At the GGA-PBEsol level, a neutral Ba-on-Na antisite (11-fold site) in Na4BaAs2 [R-3m] (28-atom cell) (remark: doubtful) shows a net spin magnetisation per cell of 0.173 μ_B and a largest on-site spin moment of 0.008 μ_B.
According to r2SCAN+D3(BJ), a Bi_Te center in cubic ordered Mg0.25Cd0.75Te [P-43m] (1/16 substitution) (remark: doubtful) has a net spin magnetisation per cell of 1 μ_B and a largest on-site spin moment of 0.211 μ_B.